Formula; Symmetry; System; Theory; Lowest zone-center optical phonon frequency (negative if imaginary) [1/cm]
MoSeTe; -; freestanding sheet; PET-OMat-S (machine-learned potential); 132.8
Ga2AlB2N5; Imm2; -2.4% biaxial strain in the (001) plane; rVV10; 144.4
HgInO₄Sn; Pmc2₁, No. 26; -; MACE-MPA-0 (machine-learned potential); -44.23
β-N₄Sn₃; -; -; MACE-MPA-0 (machine-learned potential); -47.70